Simulation summary

formula, space group, system, method, remark, result
4H-silicon carbide, -, "phosphorus replacing silicon next to a silicon vacancy, on a hexagonal Si lattice site and a quasi-cubic Si lattice site, respectively, total spin moment 1 μB in the -2 charge state and 0 μB in the -3 charge state", HSE06 + one-dimensional multiphonon theory, "the carrier changes its orbital on the way; such values missed their lab check badly, and real capture can be far faster", direct multiphonon capture cross-section at 300 K (electron capture at charge -2) 1.8e-20 cm²; direct multiphonon capture cross-section at 150 K (electron capture at charge -2) 1.7e-21 cm²; direct multiphonon capture cross-section at 450 K (electron capture at charge -2) 5e-20 cm²; direct multiphonon capture coefficient at 300 K (electron capture at charge -2) 3.5e-13 cm³/s; activation energy of the capture cross-section near 300 K (electron capture at charge -2) 0.07 eV
intragranular diffusion of Cl in bulk Mo, -, -, RPBE, the same calculation in r2SCAN missed its lab check, energy of the Cl interstitial or interstitialcy above the most stable state of Cl there 2.92 eV
"SiO2 (amorphous, free surface OH: 1.4 nm⁻²)", -, "etch step (*O)2SiF2 + HF(g) + HF(g) → (*O)SiF3 + *OH + HF(g) (HF breaking the Si-O back bond, with a second HF as the proton's relay; once the site has reacted with 1 HF), Si center, neighbors before reaction F (1.58 Å), F (1.58 Å), O (1.59 Å) and O (1.61 Å), scission of the 1.59 Å bond, 1.45 nm² cell", RPBE//r2SCAN+rVV10, "r2SCAN+rVV10 missed its lab check on barriers; one patch of a glass that a learned potential made; one site of one small amorphous model; other bonds change too; the surface is metastable, as it has a lower form", activation barrier (from the adsorbed state) 1.45 eV; transition-state energy (relative to the separated reactants) 1.12 eV
isolated Pd adatom on Ir(111), -, no reaction with the surface, RPBE, the same calculation in r2SCAN+rVV10 missed its lab check, binding energy against the free atom (positive if bound) 2.94 eV
the reaction CH3CH2OH* → CH2CH2OH* + H* on Ru(0001) precovered with 4.9 C2H5 per nm², -, 1.02 nm² cell, harmonic transition-state theory on r2SCAN+rVV10//rev-vdW-DF2, the same calculation in rev-vdW-DF2 missed its lab check on clean surfaces' barriers; the layer has a lower arrangement that the search missed; the search may have missed a lower arrangement of the layer, "log10 of the forward rate constant in s⁻¹ (200 °C) 3.9; log10 of the forward rate constant in s⁻¹ (300 °C) 5.3; log10 of the forward rate constant in s⁻¹ (400 °C) 6.3; log10 of the backward rate constant in s⁻¹ (300 °C, per site at unit coverages) 6.3; log10 of the reaction probability per collision from the gas (300 °C, if the layer doesn't block it) -5.2"
Ti (titanium), P63/mmc, "freestanding (10-11) thin film (t = 1.78 nm), 16 atomic layers thick, outermost Ti layer on each side 0.37 Å from the subsurface layer before relaxation", r2SCAN, "magnetic here, unlike the bulk, perhaps spuriously; functionals differ widely on its moments", density of states at the Fermi level 0.613 states/(eV atom)
InAs (indium arsenide), F-43m, pure shear stress on the (111) plane in the [11-2] direction, HSE06 on r2SCAN geometries, the same calculation in r2SCAN missed its lab check, ideal shear strength (estimated at r2SCAN's peak strain) 4.30 GPa
sapphire (alumina), -, "carbon replacing oxygen, neutral defect with 2 unpaired electrons, directionally averaged", HSE06 (partly with r2SCAN force constants) + T-matrix and Boltzmann transport, the same calculation in r2SCAN missed its lab check; leaves out scattering by the defect's spin or reorientation, threshold defect concentration (lowering the lattice thermal conductivity at 300 K by 10%) 1.8e+20 cm⁻³
"H_i defect in amorphous In-Ga oxide, cation ratio In:Ga = 1:2", -, "sample #7, 180 atoms", HSE06 (relaxed in HSE06), a learned potential made the glass; not checked against measurements; the RPA puts such levels lower in energy, "transition level below conduction band (+1/-1, between each charge's most stable site, counting only the hydride at -1) -0.73 eV; transition level below conduction band (+1/-1, between each charge's most stable site) -0.53 eV"
reaction Ru(Me-amd)2(CO)2* → Ru(Me-amd)2(CO)* + CO* on Ru/Si-terminated CsCl-type RuSi(110), -, "Me-amd: N,N'-dimethylacetamidinate", RPBE//rev-vdW-DF2, "the barrier may be too low, as DFT didn't follow the whole path", energy of the transition state relative to the gas-phase reactant 1.28 eV
entrance-channel complex of the gas-phase NiCl2 + CH3CH2I → Ni(C2H5)Cl2I oxidative addition, -, triplet state, ωB97M-V//ωB97X-D3(BJ), not checked against measurements, enthalpy at 298 K relative to the separated reactants -68.0 kJ/mol
hexagonal germanium dioxide, -, "aluminum replacing germanium next to phosphorus replacing germanium, charge 0, atom: O with 1 P at 1.50 Å and 1 Al at 1.81 Å, 1.5 Å from the defect", HSE06 ΔSCF on r2SCAN geometries, such values missed their lab check, core-level O 1s binding-energy shift (relative to the perfect crystal) 0.69 eV